DFT results

## CuGa2PSe2 [I-4m2]
DFT (r2SCAN) results
reciprocal of the direction-averaged inverse hole effective mass: 0.243 mₑ
median optical transition energy E_med: 4.558 eV

## cubic CrCo3Te4 [No. 215]
DFT (LDA) results
near-Fermi-level density of states (DOS, window half-width ≈ 0.2 eV): 0.989 states/eV per atom
spin polarization near the Fermi level: 29.06 %
largest atomic spin magnetic moment: 0.871 μB

## tetragonal ordered Hf0.8Zr0.2Fe [No. 123]
MACE-MPA-0 (machine-learned potential) results
Hill shear modulus: 78.56 GPa
E_VRH: 199.7 GPa
second-order elastic constant C11: 272.9 GPa
second-order elastic constant C12: 80.79 GPa
second-order elastic constant C13: 81.30 GPa
second-order elastic constant C33: 273.6 GPa

## tetragonal MgZn2O3 [No. 119], ε_biax = +2% in the (110) plane
DFT (LDA) results
total energy per atom referenced to zero strain: 2.681 meV per atom
average of the two in-plane principal stresses (tension taken as positive): 1.811 GPa

## tetragonal Sr2NaAuO4 [No. 123]
MS-PBEl results
reciprocal of the direction-averaged inverse hole effective mass: 1.417 mₑ

## La2NiFeSi4 [Amm2]
DFT (r2SCAN) results
net magnetic moment μ: 0.2 μB per atom

## tetragonal WFe3Ni4 [No. 139], at p = 8 GPa
DFT-PBEsol results
net magnetic moment μ: 0.8 μB per atom

## triclinic SeS (selenium monosulfide) [No. 1]
DSH results
calculated energy gap: 3.1 eV